First-principles data

formula	space group	method	result
Ca3Si2O7	Ima2	GW (G₀W₀@r2SCAN)	calculated minimum direct band gap 7.81 eV; Z factor at the valence band edge 0.80; quasiparticle weight at the conduction band minimum 0.87
AgAu2SnTe4	I-42m	r2SCAN+rVV10	formation energy -0.06 eV/atom
YPd₅Au₂	I4/mmm	DFT (r2SCAN)	Y 4d electron count per atom (filled states) 1.9; barycentre of the filled part of the Y 4d band referenced to the Fermi energy -2.74 eV; Pd 4d electron count per atom (filled states) 9.4; barycentre of the filled part of the Pd 4d band referenced to the Fermi energy -2.31 eV; Au 5d electron count per atom (filled states) 9.7; barycentre of the filled part of the Au 5d band referenced to the Fermi energy -3.99 eV
PdPt₃Cu₂	P3̄m1	DFT (r2SCAN)	m(Pd) 0.34 μB